formula & case & theory & remark & strongest-binding-site segregation energy, relative to the most stable site in bulk Cu (negative if bound) [eV] \\
\hline
silver at a Σ7 (321)[-111] symmetrical tilt grain boundary in face-centered cubic copper & areal solute density 1.05 atoms/nm² & DFT-PBEsol & the same calculation in r2SCAN missed its lab check & -0.54 \\